Calculated properties

With scalar-relativistic PBE0, we obtain for the Ti–Lu pair (neutral atoms, isolated) (lowest state found, head-on (180° c.m. scattering), c.m. energies) (remark: not checked against measurements) a closest-approach distance at 1000 eV of 0.611 Å and a closest-approach distance at 3000 eV of 0.4386 Å.
With scalar-relativistic PBE0, we obtain for the Ta–Pt pair (neutral atoms, isolated) (lowest state found, head-on (180° c.m. scattering), c.m. energies) (remark: not checked against measurements; lacks spin-orbit coupling, which matters here) a closest-approach distance at 1 eV of 1.773 Å, a closest-approach distance at 3 eV of 1.722 Å, a closest-approach distance at 10 eV of 1.609 Å, a closest-approach distance at 30 eV of 1.441 Å and a closest-approach distance at 100 eV of 1.213 Å.
Calculations on the Ir–Bi pair (neutral atoms, isolated) (lowest state found, head-on (180° c.m. scattering), c.m. energies) with scalar-relativistic PBE0 (remark: not checked against measurements) yield a closest-approach distance at 300 eV of 1.056 Å, a closest-approach distance at 1000 eV of 0.801 Å and a closest-approach distance at 3000 eV of 0.601 Å.
Calculations on the Na–Bi pair (neutral atoms, isolated) (lowest state found, head-on (180° c.m. scattering), c.m. energies) with scalar-relativistic LDA (remark: not checked against measurements; lacks spin-orbit coupling, which matters here) yield a closest-approach distance at 1 eV of 2.092 Å, a closest-approach distance at 3 eV of 1.921 Å, a closest-approach distance at 10 eV of 1.618 Å, a closest-approach distance at 30 eV of 1.326 Å and a closest-approach distance at 100 eV of 1.040 Å.
With scalar-relativistic CCSD(T), we obtain for an isolated pair of neutral Be and Os atoms (lowest electronic state found, head-on collision, by centre-of-mass energy) (remark: not checked against measurements) a closest-approach distance at 300 eV of 0.581 Å, a closest-approach distance at 1000 eV of 0.3891 Å and a closest-approach distance at 3000 eV of 0.2492 Å.
With scalar-relativistic r²SCAN, we obtain for an isolated pair of neutral Ru and In atoms (lowest electronic state found, head-on collision, by centre-of-mass energy) (remark: not checked against measurements) a closest-approach distance at 1 eV of 1.991 Å, a closest-approach distance at 3 eV of 1.894 Å, a closest-approach distance at 10 eV of 1.711 Å, a closest-approach distance at 30 eV of 1.481 Å, a closest-approach distance at 100 eV of 1.200 Å and a closest-approach distance at 300 eV of 0.943 Å.
Calculations on an isolated pair of neutral C and S atoms (lowest electronic state found, head-on collision, by centre-of-mass energy) with scalar-relativistic CCSD(T) (remark: not checked against measurements) yield a closest-approach distance at 1000 eV of 0.3023 Å.
Calculations on the Na–Hf pair (neutral atoms, isolated) (lowest state found, head-on (180° c.m. scattering), c.m. energies) with scalar-relativistic r²SCAN (remark: not checked against measurements; lacks spin-orbit coupling, which matters here) yield a closest-approach distance at 1 eV of 2.230 Å, a closest-approach distance at 3 eV of 1.918 Å, a closest-approach distance at 10 eV of 1.568 Å, a closest-approach distance at 30 eV of 1.283 Å and a closest-approach distance at 100 eV of 0.979 Å.